Relaxed structures from a DFT study of B on Ge's site next to a vacancy of Ge in SiGe (F-43m)

They can include metastable forms and reference structures, such as a clean host or a free molecule. Learned potentials proposed many of the starting structures, and made any amorphous part.

A periodic cell (BGe106Si108, net moment 1 μB), relaxed in HSE06:
215
Lattice="-0.0001 0 -16.6403 16.6402 0 0.0001 0 -16.6402 0" pbc="T T T"
Ge 2.71 -13.948 -16.612
Ge 8.307 -13.871 -16.633
Ge 0.001 -11.102 -16.633
Ge 5.528 -11.123 -16.631
Ge 11.113 -11.101 -16.635
Ge 8.332 -8.314 -16.633
Ge 13.88 -8.296 -16.62
Ge 11.147 -5.512 -16.619
Ge 8.317 -2.771 -16.634
Ge 5.507 -0.009 -16.622
Si 15.249 -0.97 -15.682
Si 1.187 -15.444 -15.425
Si 6.911 -15.267 -15.252
Si 12.484 -15.235 -15.275
Si 4.117 -12.529 -15.257
Si 9.707 -12.482 -15.257
Si 1.388 -9.709 -15.252
Si 6.93 -9.717 -15.258
Si 4.158 -6.933 -15.262
Si 9.735 -6.911 -15.251
Si 6.927 -4.158 -15.25
Si 9.708 -1.382 -15.253
Si 15.251 -12.489 -15.248
Si 12.492 -9.694 -15.249
Si 15.283 -6.894 -15.244
Si 1.367 -4.137 -15.244
Si 12.559 -4.094 -15.236
Si 4.104 -1.415 -15.243
Ge 13.928 -16.629 -13.912
Ge 0.008 -13.929 -13.931
Ge 5.476 -13.932 -13.864
Ge 11.093 -13.866 -13.864
Ge 2.771 -11.106 -13.87
Ge 8.319 -11.098 -13.864
Ge 13.872 -11.09 -13.868
Ge 0.012 -8.309 -13.866
Ge 5.547 -8.322 -13.87
Ge 11.155 -8.26 -13.862
Ge 2.763 -5.538 -13.878
Ge 8.326 -5.541 -13.869
Ge 5.526 -2.781 -13.868
Ge 11.11 -2.757 -13.871
Ge 2.517 -0.182 -13.918
Ge 8.312 -0.002 -13.868
Ge 14.076 -5.349 -13.843
Si 4.014 -15.371 -12.53
Si 9.708 -15.259 -12.485
Si 15.265 -15.247 -12.483
Si 1.378 -12.522 -12.521
Si 6.904 -12.514 -12.491
Si 12.482 -12.476 -12.482
Si 4.161 -9.716 -12.486
Si 9.733 -9.681 -12.489
Si 15.263 -9.701 -12.487
Si 1.4 -6.926 -12.476
Si 6.937 -6.934 -12.485
Si 12.592 -6.824 -12.498
Si 4.147 -4.171 -12.478
Si 9.72 -4.151 -12.487
Si 15.612 -3.828 -12.499
Si 1.037 -1.733 -12.525
Si 6.919 -1.394 -12.49
Si 12.532 -1.387 -12.513
Ge 2.752 -13.899 -11.115
Ge 8.312 -13.876 -11.099
Ge 13.866 -13.869 -11.097
Ge 0.004 -11.114 -11.12
Ge 5.544 -11.107 -11.099
Ge 11.096 -11.087 -11.097
Ge 2.781 -8.324 -11.095
Ge 8.328 -8.317 -11.098
Ge 13.888 -8.295 -11.106
Ge 5.545 -5.552 -11.094
Ge 0.047 -5.495 -11.1
Ge 11.124 -5.529 -11.106
Ge 2.704 -2.813 -11.118
Ge 8.321 -2.77 -11.103
Ge 13.941 -2.743 -11.11
Ge 16.603 -0.066 -11.115
Ge 5.497 -0.018 -11.127
Ge 11.124 0.001 -11.118
Si 1.373 -15.295 -9.737
Si 6.906 -15.267 -9.73
Si 12.48 -15.249 -9.705
Si 4.149 -12.504 -9.725
Si 9.701 -12.479 -9.713
Si 15.255 -12.483 -9.717
Si 1.387 -9.718 -9.722
Si 6.939 -9.714 -9.714
Si 12.489 -9.691 -9.72
Si 4.167 -6.942 -9.701
Si 9.725 -6.926 -9.721
Si 15.267 -6.901 -9.726
Si 6.934 -4.16 -9.715
Si 12.52 -4.146 -9.733
Si 4.113 -1.4 -9.74
Si 9.719 -1.384 -9.726
Si 15.228 -1.358 -9.652
Si 1.416 -4.187 -9.648
Ge 13.846 -16.617 -8.28
Ge 5.54 -13.877 -8.327
Ge 11.089 -13.863 -8.322
Ge 16.632 -13.891 -8.341
Ge 2.77 -11.108 -8.331
Ge 8.321 -11.096 -8.32
Ge 13.873 -11.087 -8.33
Ge 0.012 -8.31 -8.331
Ge 5.555 -8.33 -8.32
Ge 11.1 -8.316 -8.326
Ge 2.8 -5.569 -8.279
Ge 8.33 -5.544 -8.331
Ge 13.88 -5.536 -8.324
Ge 0.001 -2.772 -8.31
Ge 5.523 -2.78 -8.343
Ge 11.114 -2.764 -8.339
Ge 2.76 -0.011 -8.326
Ge 8.312 -0.003 -8.335
Si 4.152 -15.262 -6.938
Si 9.704 -15.255 -6.933
Si 15.252 -15.242 -6.915
Si 1.383 -12.5 -6.948
Si 6.93 -12.486 -6.937
Si 12.482 -12.473 -6.937
Si 4.16 -9.719 -6.94
Si 9.711 -9.705 -6.936
Si 15.261 -9.709 -6.935
Si 1.39 -6.939 -6.909
Si 6.945 -6.935 -6.938
Si 12.487 -6.929 -6.94
Si 4.174 -4.162 -6.914
Si 9.718 -4.155 -6.949
Si 15.257 -4.155 -6.922
Si 1.383 -1.387 -6.922
Si 6.911 -1.388 -6.945
Si 12.468 -1.382 -6.917
Ge 13.874 -8.318 -5.55
Ge 11.096 -5.544 -5.552
Ge 8.316 -2.772 -5.56
Ge -0.001 -16.636 -5.536
Ge 11.093 -16.634 -5.523
Ge 2.768 -13.874 -5.549
Ge 8.316 -13.871 -5.545
Ge 13.866 -13.852 -5.535
Ge 0.001 -11.119 -5.539
Ge 5.546 -11.1 -5.546
Ge 11.097 -11.09 -5.545
Ge 2.777 -8.338 -5.538
Ge 8.326 -8.32 -5.545
Ge 5.566 -5.551 -5.537
Ge 0.005 -5.53 -5.525
Ge 2.776 -2.771 -5.538
Ge 13.865 -2.769 -5.543
Ge 5.524 -0.007 -5.534
Si 6.924 -15.258 -4.159
Si 4.157 -12.488 -4.16
Si 9.708 -12.481 -4.16
Si 1.389 -9.726 -4.153
Si 6.936 -9.709 -4.16
Si 12.488 -9.703 -4.157
Si 4.167 -6.939 -4.159
Si 9.713 -6.931 -4.157
Si 15.259 -6.933 -4.157
Si 12.481 -4.159 -4.162
Si 9.692 -1.382 -4.155
Si 15.25 -1.386 -4.155
Si 1.39 -15.256 -4.148
Si 12.501 -15.247 -4.136
Si 15.255 -12.503 -4.119
Si 6.943 -4.158 -4.148
Si 1.387 -4.128 -4.131
Si 4.128 -1.382 -4.125
Ge 5.537 -13.876 -2.768
Ge 11.096 -13.864 -2.766
Ge 2.77 -11.114 -2.762
Ge 8.321 -11.095 -2.769
Ge 13.874 -11.085 -2.76
Ge 0.003 -8.325 -2.773
Ge 5.55 -8.325 -2.765
Ge 11.103 -8.314 -2.767
Ge 2.777 -5.544 -2.78
Ge 8.335 -5.544 -2.759
Ge 13.871 -5.543 -2.775
Ge 5.536 -2.773 -2.767
Ge 11.089 -2.775 -2.778
Ge 8.302 -0.003 -2.76
Ge 13.918 -16.618 -2.74
Ge -0.001 -13.918 -2.721
Ge 0.018 -2.708 -2.734
Ge 2.718 -0.013 -2.72
Si 4.139 -15.258 -1.383
Si 9.699 -15.252 -1.384
Si 1.387 -12.505 -1.369
Si 6.928 -12.486 -1.388
Si 12.509 -12.5 -1.381
Si 4.159 -9.719 -1.383
Si 9.717 -9.71 -1.384
Si 15.262 -9.697 -1.368
Si 1.399 -6.933 -1.396
Si 6.93 -6.924 -1.379
Si 12.493 -6.923 -1.379
Si 9.723 -4.153 -1.367
Si 15.276 -4.15 -1.413
Si 4.115 -4.134 -1.381
Si 6.912 -1.389 -1.368
Si 12.481 -1.36 -1.416
Si 15.392 -15.411 -1.237
Si 1.21 -1.213 -1.24
B 0.03 -16.62 -0.041
Ge 13.923 -13.908 -0.016
Ge 2.773 -8.324 -0.002
Ge 0.015 -5.531 -0.009
Ge 5.525 -5.525 -0.002
Ge 2.688 -2.716 -0.018
Ge 13.93 -2.725 -0.031
Ge 11.096 0.002 -0.002

A periodic cell (BGe106Si108, charge -1), relaxed in HSE06:
215
Lattice="-0.0001 0 -16.6403 16.6402 0 0.0001 0 -16.6402 0" pbc="T T T"
Ge 8.322 -8.317 -16.638
Ge 2.777 -2.771 -16.638
Ge 8.369 -2.724 -16.636
Si 14.86 -12.87 -15.961
Si 9.859 -1.234 -15.389
Si 6.94 -15.248 -15.251
Si 4.155 -12.491 -15.264
Si 9.695 -12.471 -15.278
Si 1.297 -9.796 -15.291
Si 6.933 -9.712 -15.259
Si 4.137 -6.956 -15.267
Si 9.709 -6.926 -15.255
Si 15.243 -6.938 -15.264
Si 1.381 -4.16 -15.259
Si 12.485 -4.153 -15.251
Si 6.958 -4.135 -15.255
Si 4.167 -1.384 -15.255
Si 15.262 -1.398 -15.278
Si 12.057 -15.677 -15.232
Si 1.392 -15.271 -15.242
Si 12.462 -9.7 -15.242
Ge 16.452 -13.849 -14.118
Ge 13.883 -11.28 -14.116
Ge 5.544 -13.869 -13.869
Ge 11.072 -13.904 -13.929
Ge 2.732 -11.123 -13.893
Ge 8.32 -11.096 -13.869
Ge 16.61 -8.361 -13.893
Ge 5.53 -8.335 -13.876
Ge 11.093 -8.305 -13.859
Ge 2.759 -5.563 -13.876
Ge 8.316 -5.545 -13.868
Ge 13.864 -5.55 -13.869
Ge 5.548 -2.777 -13.869
Ge 16.637 -2.774 -13.869
Ge 11.075 -2.739 -13.919
Ge 2.788 0 -13.86
Ge 8.355 -0.019 -13.919
Ge 13.829 -0.022 -13.929
Si 15.219 -15.232 -12.567
Si 1.272 -12.532 -12.603
Si 12.501 -12.514 -12.567
Si 15.202 -9.821 -12.602
Si 4.164 -15.255 -12.474
Si 9.683 -15.274 -12.486
Si 6.928 -12.48 -12.483
Si 4.129 -9.728 -12.501
Si 9.709 -9.708 -12.487
Si 1.365 -6.964 -12.501
Si 6.924 -6.942 -12.489
Si 12.479 -6.929 -12.474
Si 4.151 -4.169 -12.489
Si 15.254 -4.165 -12.483
Si 9.705 -4.138 -12.502
Si 1.385 -1.384 -12.487
Si 6.955 -1.388 -12.502
Si 12.46 -1.411 -12.486
Ge 2.714 -13.868 -11.153
Ge 16.614 -11.12 -11.153
Ge 13.866 -8.379 -11.152
Ge 11.095 -16.638 -11.1
Ge 16.607 -16.625 -11.143
Ge 8.318 -13.863 -11.092
Ge 13.857 -13.876 -11.129
Ge 5.529 -11.099 -11.102
Ge 11.108 -11.127 -11.143
Ge 2.761 -8.332 -11.106
Ge 8.318 -8.325 -11.097
Ge 16.634 -5.564 -11.102
Ge 5.543 -5.55 -11.099
Ge 11.094 -5.528 -11.097
Ge 2.768 -2.775 -11.097
Ge 8.326 -2.768 -11.091
Ge 13.871 -2.775 -11.091
Ge 5.565 0.001 -11.097
Si 1.363 -15.255 -9.731
Si 6.944 -15.257 -9.695
Si 12.484 -15.25 -9.714
Si 4.13 -12.493 -9.733
Si 9.723 -12.484 -9.717
Si 15.243 -12.491 -9.73
Si 1.363 -9.731 -9.742
Si 6.927 -9.715 -9.712
Si 12.478 -9.73 -9.73
Si 15.241 -6.964 -9.733
Si 4.153 -6.941 -9.717
Si 9.706 -6.932 -9.71
Si 1.379 -4.166 -9.712
Si 6.934 -4.16 -9.709
Si 12.477 -4.149 -9.694
Si 4.161 -1.387 -9.71
Si 9.713 -1.38 -9.696
Si 15.249 -1.37 -9.717
Ge 2.762 -16.635 -8.323
Ge 8.341 -16.628 -8.295
Ge 13.867 -16.63 -8.314
Ge 5.546 -13.864 -8.319
Ge 11.104 -13.866 -8.314
Ge 16.629 -13.869 -8.327
Ge 2.758 -11.1 -8.336
Ge 8.33 -11.098 -8.327
Ge 13.864 -11.105 -8.327
Ge 5.546 -8.321 -8.327
Ge 11.099 -8.331 -8.323
Ge 16.634 -8.336 -8.336
Ge 2.773 -5.548 -8.327
Ge 8.325 -5.542 -8.318
Ge 13.87 -5.547 -8.319
Ge 5.551 -2.769 -8.318
Ge 11.106 -2.753 -8.295
Ge 16.636 -2.763 -8.327
Si 4.165 -15.255 -6.924
Si 9.737 -15.245 -6.896
Si 15.249 -15.244 -6.917
Si 1.379 -12.484 -6.935
Si 6.967 -12.488 -6.916
Si 12.489 -12.485 -6.917
Si 4.156 -9.713 -6.949
Si 9.714 -9.724 -6.919
Si 15.25 -9.715 -6.935
Si 1.381 -6.937 -6.949
Si 6.935 -6.934 -6.935
Si 12.478 -6.929 -6.924
Si 4.159 -4.159 -6.935
Si 9.711 -4.15 -6.926
Si 15.246 -4.126 -6.917
Si 1.369 -1.379 -6.919
Si 6.943 -1.383 -6.926
Si 12.489 -1.356 -6.896
Ge 5.557 -11.093 -5.561
Ge 2.776 -8.317 -5.559
Ge 0 -5.536 -5.561
Ge 5.575 -16.629 -5.526
Ge 11.128 -16.605 -5.476
Ge 16.615 -16.636 -5.51
Ge 2.767 -13.868 -5.541
Ge 8.379 -13.855 -5.484
Ge 13.875 -13.858 -5.513
Ge 11.098 -11.118 -5.509
Ge 16.635 -11.098 -5.536
Ge 8.328 -8.318 -5.546
Ge 13.866 -8.326 -5.541
Ge 5.552 -5.542 -5.546
Ge 11.104 -5.518 -5.526
Ge 2.775 -2.765 -5.546
Ge 8.335 -2.759 -5.533
Ge 13.879 -2.715 -5.484
Si 4.177 -12.484 -4.173
Si 1.393 -9.7 -4.169
Si 6.942 -9.713 -4.162
Si 4.162 -6.932 -4.162
Si 9.713 -6.923 -4.158
Si 15.25 -6.916 -4.173
Si 1.381 -4.152 -4.162
Si 6.941 -4.152 -4.158
Si 4.171 -1.381 -4.158
Si 1.377 -15.254 -4.144
Si 6.984 -15.254 -4.119
Si 12.523 -15.211 -4.055
Si 15.259 -12.475 -4.12
Si 12.48 -9.716 -4.143
Si 12.48 -4.109 -4.119
Si 9.72 -1.374 -4.132
Si 9.802 -12.517 -4.024
Si 15.216 -1.293 -4.025
Ge 5.559 -13.87 -2.774
Ge 2.8 -11.084 -2.795
Ge 8.331 -11.099 -2.766
Ge 0.01 -8.293 -2.796
Ge 5.557 -8.316 -2.773
Ge 11.093 -8.315 -2.771
Ge 2.778 -5.536 -2.773
Ge 8.332 -5.531 -2.768
Ge 13.864 -5.534 -2.774
Ge 5.562 -2.761 -2.768
Ge 16.634 -2.763 -2.767
Ge 2.778 -0.001 -2.772
Ge 8.402 -16.607 -2.705
Ge 16.635 -13.881 -2.732
Ge 13.854 -11.098 -2.733
Ge 11.127 -2.691 -2.705
Ge 13.864 -16.487 -2.524
Ge 11.248 -13.87 -2.522
Si 4.166 -15.253 -1.387
Si 1.415 -12.475 -1.427
Si 6.97 -12.515 -1.383
Si 4.175 -9.714 -1.39
Si 9.703 -9.703 -1.388
Si 15.26 -9.677 -1.428
Si 1.38 -6.918 -1.39
Si 6.942 -6.924 -1.386
Si 12.48 -6.927 -1.387
Si 4.169 -4.151 -1.386
Si 9.723 -4.134 -1.388
Si 15.219 -4.123 -1.383
Si 1.39 -1.39 -1.388
Si 6.96 -1.37 -1.388
Si 9.896 -15.409 -1.189
Si 12.325 -1.198 -1.19
Si 15.264 -14.984 -1.055
Si 12.751 -12.467 -1.054
Ge 16.531 -11.202 -0.091
Ge 0.022 -16.632 -0.005
Ge 5.558 -16.638 0
Ge 2.765 -13.876 -0.007
Ge 8.374 -13.926 -0.008
Ge 5.565 -11.118 -0.004
Ge 11.101 -11.071 -0.004
Ge 2.727 -8.366 -0.012
Ge 13.858 -8.328 -0.007
Ge 5.551 -5.542 0
Ge 11.096 -5.536 0
Ge 16.616 -5.529 -0.004
Ge 13.808 -2.719 -0.008
B 11.066 -0.028 -0.016
